DFT results

## cubic Ba2AuP (barium gold phosphide) (space group Fm-3m, #225)
PET-MAD-S 1.6+D3(BJ) (machine-learned potential) results
remark: without LO-TO splitting
top optical phonon: 150 cm⁻¹

## MnFe2Ge (space group Fm-3m), (110) surface, 6.0 Å film
PBEsol+DMFT results
calculated band gap: 0.0 eV

## tetragonal FrCs2NbO4 (francium cesium niobium oxide) (space group I-42m, #121)
DFT-HSE06 results
energy of formation: -2.2 eV per atom

## monoclinic AuBaSbTe3 (space group P21/m, #11), bismuth substituting for tellurium (next to 1 Au and 2 Sb), 1 in 12
PBEsol+D3 results
remark: doubtful: it includes the strain energy of another functional's geometry
substitution energy: 1.3 eV

## rhombohedral Au-Cu-In-Sn compound Au4CuInSn6 (space group R3, #146), lithium substituting for gold (site 1 of 4), 1 in 8
DFT-r2SCAN results
substitution energy: -0.2 eV

## CsMgI3 (space group P63/mmc), (10-10) surface, 14.1 Å film
DFT (LDA) results
electron affinity: 2.2 eV

## tetragonal Mg-Ti-Pd compound MgTiPd14 (space group P4/mmm, #123), neutral oxygen interstitial defect, 32-atom cell, from the pure elements
DFT-PBEsol results
defect formation energy: -0.6 eV

## Zr-Ta-Ru compound ZrTaRu, (110) film, about 11 Å thick
GAM results
work function: 3.9 eV

## tetragonal Fe3B2 (iron boride) (space group P4/mbm, #127)
DFT-r2SCAN results
net moment: 1.4 μB per atom

## trigonal Sc-Ru-Pt compound Sc3Ru2Pt (space group P-3m1, #164)
DFT-r2SCAN results
density of states within about 0.4 eV of the Fermi level: 0.388 states/eV per atom

## Sc3In5 (space group Cmmm), neutral In vacancy (site 2 of 3), 32-atom cell, In-rich
DFT-PBEsol results
defect formation energy: 1.7 eV

## orthorhombic Sc2InAl3N6 (scandium indium aluminum nitride) (space group Pmm2, #25), cadmium substituting for aluminum (site 3 of 3), 1 in 12
HSE12s results
calculated widest gap near the Fermi level: 1.369 eV
calculated gap between filled and empty levels: 0.773 eV
net spin moment of the cell: 1 μB
largest spin moment on one atom: 0.213 μB

## HfPd5Cu2 (space group C2/m), neutral Hf vacancy, 32-atom cell
optPBE-vdW results
density of states within about 0.4 eV of the Fermi level: 0.716 states/eV per atom

## Sc4Ge2O (space group I4/mmm), Bi substituting for Ge, 1 in 10
DFT-PBEsol results
density of states within about 0.4 eV of the Fermi level: 0.780 states/eV per atom

## hexagonal FrLuS2 (francium lutetium sulfide) (space group P63/mmc, #194), (11-20) slab, 6.0 Å film
HSE12 results
electron affinity: 1.5 eV

## cubic V-Pt compound V15Pt (space group Pm-3m, #221), neutral hydrogen interstitial defect, 32-atom cell
DFT-PBEsol results
density of states within about 0.4 eV of the Fermi level: 1.234 states/eV per atom